Simulation summary

DFT-PBEsol predicts that Cu2NiO2 in C2/c (spins up-down-up-down) has a maximum local spin moment of 1.277 μ_B.
rev-vdW-DF2 gives orthorhombic sodium hydrosulfide in Cmme (remark: doubtful: it relaxed to a cell whose proportions differ from the given one's by over 8%) an orientationally averaged effective hole mass (harmonic average) of 1.401 m_e.
DFT-r2SCAN gives trigonal RbCrS2O8 in P-3 (constrained to the KCrS2O8 lattice) (remark: doubtful) an orientationally averaged effective hole mass (harmonic average) of 7.436 m_e.
DFT-HSE06 predicts that body-centered cubic gallium in Im-3m has a computed bandgap of 0.00 eV. As measured, Ga (phase not stated) has a band gap of 0 eV (a metal, no gap).
vdW-DF2 gives La2Cu2Au3 in C2/m (remark: doubtful: it includes the strain energy of another functional's geometry) a formation energy of -0.54 eV/atom.
revM06 predicts that trigonal GaAl5P5As in P3m1 has a computed lowest direct band-gap energy E_dir of 4.125 eV.
DFT-PBEsol gives NaCdCl3 in R-3 (remark: without LO-TO splitting) a highest phonon wavenumber at q = 0 (without LO–TO splitting) of 233 cm^-1.
OFR2 gives cubic Ca6HfS8 in Fm-3m ([111] axis strained uniaxially by -3%) a computed lowest direct band-gap energy E_dir of 2.266 eV.
DFT-HSE06 gives rhombohedral Sc5AgSeS7 in R3m an a-axis lattice constant of 7.651 Å, a lattice parameter c of 18.66 Å, a mass density of 3.350 g/cm^3 and a mean nearest-neighbour (NN) spacing of 2.513 Å.
MACE-MPA-0 (machine-learned potential) predicts that tetragonal Sn2HfO4 in P4_2/mbc has a G_VRH of 17.06 GPa, an E_Hill of 46.39 GPa, a C11 of 60.28 GPa, a C12 of 55.89 GPa, a C13 of 32.31 GPa and a C33 of 149.8 GPa.
DFT (LDA) predicts that hexagonal Rn in P6_3/mmc has a cell volume per atom of 54.8 Å³/atom.
DFT (LDA) gives TiMn2Al in P4/mmm an electronic density of states near the Fermi level (within about 0.2 eV) of 0.669 states/eV per atom, a Fermi-surface average of v_F of 2.259 10⁵ m/s, a spin polarization near E_F of -53.30 % and a maximum local spin moment of 1.579 μ_B.